compound	system	theory	remark	result
gaseous Fe(guan)2	guan: N,N'-diisopropyl-2-dimethylamidoguanidinato	ωB97M-V//PBE0-D3(BJ)	-	E(S=1) − E(S=2) 24.3 kJ/mol
gaseous Co(mmp)3	mmp: 1-methoxy-2-methyl-2-propoxo	PBE0-D3(BJ)	a ground state's spin is unsure	E(S=1) − E(S=2) 22.0 kJ/mol; energy of the broken-symmetry singlet relative to the quintet 62.9 kJ/mol
gaseous Fe(dmae)2	dmae: 2-dimethylaminoethoxo	PBE0-D3(BJ)	a ground state's spin is unsure	E(S=1) − E(S=2) 34.4 kJ/mol; energy of the broken-symmetry singlet relative to the quintet 82.2 kJ/mol
gaseous Fe(iPr-fmd)2	iPr-fmd: N,N'-diisopropylformamidinato	r2SCAN-D4//PBE0-D3(BJ)	-	E(S=1) − E(S=2) 21.3 kJ/mol
gaseous Fe(OAc)2	-	ωB97M(2)//PBE0-D3(BJ)	-	E(S=1) − E(S=2) 20.7 kJ/mol
gaseous Fe(acac)2	acac: acetylacetonato	ωB97M-V//PBE0-D3(BJ)	-	E(S=1) − E(S=2) 50.8 kJ/mol
gaseous RuF4	-	ωB97M-V//PBE0-D3(BJ)	-	E(S=1) − E(S=2) 44.4 kJ/mol; energy of the singlet relative to the quintet 39.6 kJ/mol
gaseous Fe(triaz)2	triaz: 1,3-diisopropyltriazenido	r2SCAN-D4//PBE0-D3(BJ)	-	E(S=1) − E(S=2) 19.6 kJ/mol
gaseous Co(dmamp)3	dmamp: 1-dimethylamino-2-methyl-2-propoxo	r2SCAN-D4//PBE0-D3(BJ)	a ground state's spin is unsure	E(S=1) − E(S=2) 9.3 kJ/mol; energy of the broken-symmetry singlet relative to the quintet 41.5 kJ/mol